crystal	system	functional	remark	core-level C 1s binding energy (from the Fermi level, calibrated to one measured line) [eV]
clean Mo(110) surface	C atom (bonded to 3 C and Ru; one of 2 alike) of intact adsorbed tricarbonyl(2,3-dimethylbutadiene)ruthenium, coverage 0.89 per nm²	RPBE ΔSCF on r2SCAN+rVV10 geometries	its lab check passed, but had no case like this; at best metastable, as a reacted form is lower; a charge-transfer final state, so the main line may lie higher	284.92